Si, Ti interstitial, overall spin moment 3 μB when the defect charge is +1, 2 μB when it is 0 by DD-r2SCAN (remark: this level is far from its measurements; such values missed their lab check) → relaxation energy (charge +1, from the geometry of charge 0) 0.05 eV, Huang Rhys factor (charge +1, from the geometry of charge 0) 1.5, effective phonon energy (charge +1, along the +1/0 configuration coordinate) 29 meV, relaxation energy (charge 0, from the geometry of charge +1) 0.04 eV, Huang Rhys factor (charge 0, from the geometry of charge +1) 1.4, effective phonon energy (charge 0, along the +1/0 configuration coordinate) 28 meV
monoclinic HfO<sub>2</sub>, N interstitial, net magnetization 0 μB (q = +1), 1 μB (q = 0), metastable geometry for q = 0 by HSE06 (remark: depends on the cell's size; such values missed their lab check) → relaxation energy (charge +1, from the geometry of charge 0) 0.95 eV, Huang Rhys factor (charge +1, from the geometry of charge 0) 23, effective phonon energy (charge +1, along the +1/0 configuration coordinate) 35 meV, effective phonon energy (charge 0, along the +1/0 configuration coordinate) 29 meV
α-quartz O<sub>2</sub>Si [P3<sub>2</sub>21], H interstitial complexed with a F interstitial, net magnetization 1 μB (q = +1), 0 μB (q = 0), metastable geometry for q = 0 by DD-r2SCAN (remark: such values missed their lab check) → relaxation energy (charge +1, from the geometry of charge 0) 1.92 eV, Huang Rhys factor (charge +1, from the geometry of charge 0) 34, effective phonon energy (charge +1, along the +1/0 configuration coordinate) 51 meV, relaxation energy (charge 0, from the geometry of charge +1) 2.20 eV, Huang Rhys factor (charge 0, from the geometry of charge +1) 34, effective phonon energy (charge 0, along the +1/0 configuration coordinate) 59 meV
GaN, Ti dopant on a Ga site, overall spin moment 0 μB when the defect charge is +1, 1 μB when it is 0 by r2SCAN (remark: one charge would lose its carrier to a band; such values missed their lab check) → relaxation energy (charge +1, from the geometry of charge 0) 0.62 eV, Huang Rhys factor (charge +1, from the geometry of charge 0) 9.6, effective phonon energy (charge +1, along the +1/0 configuration coordinate) 60 meV, effective phonon energy (charge 0, along the +1/0 configuration coordinate) 53 meV, emission width at 0 K (hole capture at charge 0) 0.48 eV
Ge, substitutional O, overall spin moment 1 μB when the defect charge is -1, 0 μB when it is -2 by DD-r2SCAN (remark: it has rearranged away from the named sites; such values missed their lab check) → relaxation energy (charge -1, from the geometry of charge -2) 0.12 eV, Huang Rhys factor (charge -1, from the geometry of charge -2) 9.6, effective phonon energy (charge -1, along the -1/-2 configuration coordinate) 13 meV, relaxation energy (charge -2, from the geometry of charge -1) 0.12 eV, Huang Rhys factor (charge -2, from the geometry of charge -1) 9.6, effective phonon energy (charge -2, along the -1/-2 configuration coordinate) 12 meV
A-La<sub>2</sub>O<sub>3</sub>, Zn dopant on a La site, overall spin moment 2 μB when the defect charge is +1, 1 μB when it is 0 by HSE06 (remark: the same atoms are lower as another defect; from an extrapolated curve; such values missed their lab check) → relaxation energy (charge +1, from the geometry of charge 0) 0.95 eV, Huang Rhys factor (charge +1, from the geometry of charge 0) 36
C [Fd-3m], substitutional Al, overall spin moment 1 μB when the defect charge is 0, 0 μB when it is -1 by DD-r2SCAN (remark: such values missed their lab check) → relaxation energy (charge 0, from the geometry of charge -1) 0.21 eV, Huang Rhys factor (charge 0, from the geometry of charge -1) 1.9, effective phonon energy (charge 0, along the 0/-1 configuration coordinate) 110 meV, relaxation energy (charge -1, from the geometry of charge 0) 0.26 eV, Huang Rhys factor (charge -1, from the geometry of charge 0) 2.1, effective phonon energy (charge -1, along the 0/-1 configuration coordinate) 125 meV
HfO<sub>4</sub>Zr [Pc], Pt dopant on a Hf site, overall spin moment 1 μB when the defect charge is +1, 0 μB when it is 0 by HSE06 (remark: such values missed their lab check) → relaxation energy (charge +1, from the geometry of charge 0) 0.93 eV, Huang Rhys factor (charge +1, from the geometry of charge 0) 24, effective phonon energy (charge +1, along the +1/0 configuration coordinate) 31 meV, relaxation energy (charge 0, from the geometry of charge +1) 1.02 eV, Huang Rhys factor (charge 0, from the geometry of charge +1) 26, effective phonon energy (charge 0, along the +1/0 configuration coordinate) 33 meV
β-N<sub>4</sub>Si<sub>3</sub>, Os dopant on a Si site, overall spin moment 1 μB when the defect charge is -5, 0 μB when it is -6 by HISS (remark: an unsure charge correction; such values missed their lab check) → relaxation energy (charge -5, from the geometry of charge -6) 0.68 eV, Huang Rhys factor (charge -5, from the geometry of charge -6) 10, effective phonon energy (charge -5, along the -5/-6 configuration coordinate) 53 meV, relaxation energy (charge -6, from the geometry of charge -5) 0.67 eV, Huang Rhys factor (charge -6, from the geometry of charge -5) 10, effective phonon energy (charge -6, along the -5/-6 configuration coordinate) 54 meV
4H-CSi, Pd dopant on a Si site, h configuration on the Si sublattice, M(q = -1) = 3 μ_B, M(q = -2) = 2 μ_B by r2SCAN (remark: such values missed their lab check) → relaxation energy (charge -1, from the geometry of charge -2) 0.24 eV, Huang Rhys factor (charge -1, from the geometry of charge -2) 3.3, effective phonon energy (charge -1, along the -1/-2 configuration coordinate) 58 meV, relaxation energy (charge -2, from the geometry of charge -1) 0.24 eV, Huang Rhys factor (charge -2, from the geometry of charge -1) 3.3, effective phonon energy (charge -2, along the -1/-2 configuration coordinate) 59 meV
sapphire (Al<sub>2</sub>O<sub>3</sub>), native O interstitial, overall spin moment 0 μB when the defect charge is 0, 1 μB when it is -1 by HSE06 (remark: one charge is never the lowest (negative U); such values missed their lab check) → relaxation energy (charge 0, from the geometry of charge -1) 3.11 eV, Huang Rhys factor (charge 0, from the geometry of charge -1) 48, effective phonon energy (charge 0, along the 0/-1 configuration coordinate) 62 meV, effective phonon energy (charge -1, along the 0/-1 configuration coordinate) 65 meV, emission width at 0 K (hole capture at charge -1) 0.85 eV